First-principles data

r2SCAN+rVV10 predicts that CsNpScSe5 (Cmcm) has an electron mass (along a) of 4.1 m_e and an electron mass (along c) of 27 m_e.